Q: What does optB88-vdW//rev-vdW-DF2 give for SiH₃I/RuSi(110) (CsCl-type, Ru/Si-terminated) (remark: the same calculation in rev-vdW-DF2 missed its lab check on binding energies; a pose with a barely broken bond is lower; some starts fell apart, so it may be short-lived)?
A: The harmonic-oscillator adsorption free energy at 10 Pa, 200 °C is -0.35 eV, the harmonic-oscillator adsorption free energy at 10 Pa, 300 °C is -0.09 eV and the harmonic-oscillator adsorption free energy at 10 Pa, 400 °C is 0.16 eV.

Q: What does PBE0-D3(BJ)//ωB97X-D3(BJ) give for the gas-phase dissociative electron attachment e⁻ + HfEt(NMe2)2 → HfEt(NMe2) + NMe2⁻ (remark: not checked against measurements; the spin-orbit correction may lower a closed shell slightly too much)?
A: The thermodynamic energy threshold E_thr at 0 K is 3.49 eV.

Q: What does ωB97M-V/C-PCM//B3LYP-D4 give for the wet-etch reaction in which liquid water breaks the Ge-Ge bond of germanium modeled as a Ge(GeH₃)₂F-GeH₃ cluster (3 further explicit waters, in pure water, direct path with no adduct) (remark: this method missed its lab check)?
A: The ΔG of the reactant complex vs. separated reactants (25 °C) is 18.1 kJ/mol, the Gibbs energy of the transition state relative to the separated reactants (Ge-O forms, Ge-Ge breaks and H transfer, 25 °C) is 162.6 kJ/mol and the Gibbs free energy of the product complex relative to the separated reactants at 25 °C is 27.1 kJ/mol.

Q: What does ωB97M-V/C-PCM//B3LYP-D4 give for the aqueous-phase oxidation of Ga(OH)₂(H₂O)-AsH₂ (a model cluster for GaAs) with Br₂ at the Ga-As bond (3 further explicit waters, etchant at 1 mol/L, multistep oxidation) (remark: this method missed its lab check; no saddle was found, so a constrained structure stands in for it; includes the metal's uptake of water; the metal may hold too few waters)?
A: The Gibbs energy of the first transition state relative to the separated reactants (As-Br forms and Br-Br breaks, 25 °C) is 3.9 kJ/mol.

Q: What does transition-state theory on rev-vdW-DF2//r2SCAN+rVV10 give for the reaction [C4H9S]* + Si2Cl6 → Cl* + [C4H9S]Si(SiCl3)Cl2 at a full inhibitor layer of butanethiol (bound by BuSH → C4H9S* + ½ H2; 6.1 per nm²), less one molecule per cell, on clean Cu(111) (1.48 nm² cell, gas at 10 Pa) (remark: not checked against measurements; with estimated vibrations)?
A: The Arrhenius activation energy for reaction from the adsorbed state (400 °C) is 2.16 eV, the log10 of the surface reaction rate constant relative to the adsorbed state, k in s⁻¹, T = 400 °C is -3.2, the log10 of the back-reaction rate constant in s⁻¹ at 400 °C is 1.7 and the log10 of the reaction probability at 400 °C is -17.1.

Q: What does HSE06 on r2SCAN geometries give for 4H-SiC (P63mc) with P on 1.56% of the Si sites (7.6×10²⁰ cm⁻³) (periodic array of neutral dopants, site beside 4 C (quasi-cubic), at the undoped r2SCAN lattice, site symmetry 3m, no spin-orbit coupling) (remark: not checked against measurements)?
A: The computed band gap Eg of the undoped host is 3.136 eV.

Task: estimate the r2SCAN+rVV10 result for a free-standing (010) film of 5 cation layers cut from β (C2/m) Ga2O3 (indexed on a 12.2 × 3.0 × 5.8 Å cell, bare) (remark: not checked against measurements; it may have no barrier to the lower form; only metastable).
Answer: average Bader charge on the cations of cation plane 1, counting from the surface of higher vacuum energy 1.88 e, average Bader charge on the cations of cation plane 2, counting from the surface of higher vacuum energy 1.91 e, average Bader charge on the cations of cation plane 3, counting from the surface of higher vacuum energy 1.94 e, average Bader charge on the cations of cation plane 4, counting from the surface of higher vacuum energy 1.94 e and average Bader charge on the cations of cation plane 5, counting from the surface of higher vacuum energy 1.85 e

Q: What does r2SCAN+rVV10 give for the etch step *PtO + *O → PtO2(g) (the Pt is an adatom, and takes O from the terrace) on Pt(111) with 0.9 O/nm² on the terrace (1.07 nm² cell) (remark: not checked against measurements; its electronic state is in doubt)?
A: The overall reaction energy to the desorbed products is 3.00 eV, the ΔE_rxn (to adsorbed products) is 0.41 eV and the desorption energy of the gaseous reaction product is 2.59 eV.

Q: What does rev-vdW-DF2//r2SCAN+rVV10 give for the reaction SiH3CH3(g) → SiH2CH3* + H* (dissociative adsorption) at the two atoms of one dimer (bare Si and bare Si) on clean Si(001)-2×1, with one Sb atom in the nearest like top site that isn't bonded to the site (2.36 nm² cell) (remark: not checked against measurements)?
A: The precursor-state adsorption energy before reaction (negative = bound) is -0.48 eV and the reaction energy relative to the separated reactants is -2.20 eV.

Task: estimate the ωB97M-V//ωB97X-D3(BJ) result for the gas-phase dissociation MoH2F3⁻ → MoH2F2⁻ + F (remark: not checked against measurements; a ground state's spin is unsure).
Answer: energy change on dissociation at 0 K 5.13 eV

Task: estimate the ωB97M-V//r2SCAN+rVV10 result for RuCp2 adsorbed on bare MgO(100) (coverage 0.71 per nm², intact) (remark: not checked against measurements).
Answer: energy of adsorption, negative when adsorption is favorable -0.62 eV

Q: What does RPBE//rev-vdW-DF2 give for the (100) surface of Rh2Si (Pnma) (outer planes as cut: Si/Si/Rh/Rh at depths of 0.0/0.3/0.7/1.4 Å, axes: 5.5 × 3.9 × 7.4 Å) (remark: not checked against measurements)?
A: The WF is 4.58 eV.

Task: estimate the PBEsol on HSE06 geometries result for germanium substituting for silicon next to an oxygen interstitial (Ge_Si–Oᵢ) in alpha-quartz SiO₂ (P3₂21) (charge +2, spin 1, about C1 symmetry, nucleus: Ge with 4 O at 1.69 to 1.91 Å, part of the defect, 3.3 Å from the atom with the most spin).
Answer: CQ(⁷³Ge) -56.7 MHz and ∫(ρ↑ − ρ↓) dV over the atom's Voronoi cell 0.000 electrons

Task: estimate the ωB97M-V/SMD//B3LYP-D4 with no outer waters result for [Co(SO₄)(H₂O)₅]+ (solvent: water) (octahedral, singlet, ligand bound by 1 sulfuryl O; ligand, in any protonation state: sulfate).
Answer: IAO net charge q(Co) 1.50 e, intrinsic atomic orbital (IAO) charge of the SO₄ ligand -1.44 e, average IAO charge per water ligand 0.19 e and max q_IAO(H) 0.455 e

Q: What does PBEsol + Boltzmann transport with a constant mean free path give for Mg3Pt (P63/mmc) (r2SCAN structure) (remark: not checked against measurements)?
A: The [ρ(B) − ρ(0)]/ρ(0) (orbital, B ⊥ J, mean of three axes, Bλ = 100 T nm) is 1.8 %, the [ρ(B) − ρ(0)]/ρ(0) (orbital, B ⊥ J, mean of three axes, Bλ = 1000 T nm) is 37 %, the ordinary (orbital) longitudinal magnetoresistance averaged over three axes at a field–mean-free-path product of 100 T nm is 0.82 % and the ordinary (orbital) longitudinal magnetoresistance averaged over three axes at a field–mean-free-path product of 1000 T nm is 16 %.

Task: estimate the ωB97M-V//ωB97X-D3(BJ) result for the gas-phase dissociation SiH2FI⁻ → SiH2I + F⁻ (remark: not checked against measurements).
Answer: energy change on dissociation at 0 K 3.52 eV